Simulation summary

crystal	case	functional	remark	result
Ge-doped antipolar orthorhombic Pbca ZrO<sub>2</sub> with 6.25% of the cation sites occupied by Ge	polar-phase (111) in-plane lattice, ε<sub>∥</sub> = +1%, this phase in its lowest-energy epitaxial orientation, single quasirandom Zr<sub>30</sub>Ge<sub>2</sub>O<sub>64</sub> supercell	r²SCAN+rVV10	not checked against measurements	calculated band gap (counting any defect levels) 3.73 eV
SiI⁺ + Br + 2e⁻ channel in electron ionization of gaseous SiBrI	-	ωB97M-V//ωB97X-D3(BJ)	not checked against measurements	reaction threshold energy from thermochemistry at 0 K 10.70 eV
reaction Ru(EtCp)2* → Ru(EtCp)* + (EtCp)* on Ru(10-15) precovered with 1.2 (EtCp) per nm²	1.69 nm² of surface per periodic cell	rev-vdW-DF2	-	stretched Ru-C bond length in the TS geometry (bond breaking) 2.66 Å; rigid-slab imaginary frequency at the first-order saddle point, given as a positive number 55 cm^-1; transition-state net Bader charge of the adsorbate -0.40 e; ZPVE correction to the forward barrier height -0.01 eV
near-interface carbon interstitial in SiO<sub>2</sub>/4H-SiC(11-20)	0.9 Å into the amorphous SiO2 from interface 1, bonded to 1 C + 1 O at charge +2, bonded to 1 O at charge -2	HISS	one site in one model; one charge is only metastable; includes a wider rearrangement of the stack; the defect moves or rebonds away from this site; not converged with the cell's size; its depth differs with its charge; the same calculation in HSE06 missed its lab check	thermodynamic charge-state transition energy (0/-1) measured from the valence band top of 4H-SiC 4.24 eV